Computed values

Q: What does r²SCAN+SOC give for a neutral Si vacancy in Ge11Si (R3) (48-atom cell, Si-rich) (remark: doubtful: it includes the strain energy of another functional's geometry)?
A: The energy of formation is 2.63 eV.

Task: estimate the PBEsol result for ordered Ga0.2Al0.8N (I-4).
Answer: shear modulus (VRH average) 116.3 GPa, VRH Young's modulus 292.1 GPa, second-order elastic constant C11 323.7 GPa, second-order elastic constant C12 116.9 GPa and second-order elastic constant C13 156.4 GPa